Q: What does HSE06@PBE give for a neutral Ge-on-Si antisite (site 2 of 2) in GeSi5N8 (I-4) (28-atom cell)?
A: The theoretical widest gap near the Fermi level is 4.906 eV and the theoretical gap between filled and empty levels is 4.906 eV.